Task: estimate the r²SCAN with semicore states result for an O atom (bonded to 2 In and 2 Zn at 1.88 to 2.27 Å) in amorphous InGaZnO4 of low density (5.24 g/cm³) (defect-free, quenched sample 5) (remark: such values missed their lab check; a learned potential made the glass).
Answer: ¹⁷O quadrupole coupling constant (C_Q) -0.72 MHz

Task: estimate the transition-state theory on optB88-vdW//r²SCAN+rVV10 result for MoCl5 adsorbed on a full inhibitor layer of HCOOH (bound by HCOOH + OH* → CHO2* + H2O; 4.1 per nm²) on a-SiO2 (4.1 OH/nm²) (1.45 nm² cell, gas at 10 Pa) (remark: not checked against measurements; one patch of a glass that a learned potential made; the slab has a lower form; with estimated vibrations).
Answer: lg θeq for molecular adsorption at 400 °C, with no reactions considered -6.2